DFT results

freestanding (011)-oriented Hf0.5Zr0.5O2 thin film 8 cation layers thick, cut from the ferroelectric orthorhombic Pca2_1 phase, polar axis c, Hf and Zr in alternate planes, at +1.5% biaxial strain, bare, faces named by its polarization as cut by r2SCAN+rVV10 (remark: not checked against measurements; the film left that phase as it relaxed, and what it became depends on the search) -> ECN of cation layer 1 from the P+ surface 5.5, ECN of cation layer 2 from the P+ surface 6.4, ECN of cation layer 3 from the P+ surface 6.1, ECN of cation layer 4 from the P+ surface 6.2, ECN of cation layer 5 from the P+ surface 6.2, ECN of cation layer 6 from the P+ surface 6.1
free-standing HfO2 slab (parent phase: monoclinic P21/c, orientation: (-101), cation layers: 16), no adsorbates by r2SCAN+rVV10 (remark: not checked against measurements) -> effective coordination number (ECN) in cation layer 1 from the surface, top and bottom averaged 5.0, effective coordination number (ECN) in cation layer 2 from the surface, top and bottom averaged 6.8, effective coordination number (ECN) in cation layer 3 from the surface, top and bottom averaged 6.7, effective coordination number (ECN) in cation layer 4 from the surface, top and bottom averaged 6.8, effective coordination number (ECN) in cation layer 5 from the surface, top and bottom averaged 6.8, effective coordination number (ECN) in cation layer 6 from the surface, top and bottom averaged 6.8
unsupported 6-cation-layer ZrO2 (100) slab cleaved from the antipolar Pbca phase, reference cell for hkl: 10.1 × 5.3 × 5.1 Å, adsorbate loading per face: 1 HF per 27 Å² by r2SCAN+rVV10 (remark: not checked against measurements) -> effective coordination number (ECN) in cation layer 1 from the surface, top and bottom averaged 5.9, effective coordination number (ECN) in cation layer 2 from the surface, top and bottom averaged 6.8, effective coordination number (ECN) in cation layer 3 from the surface, top and bottom averaged 6.9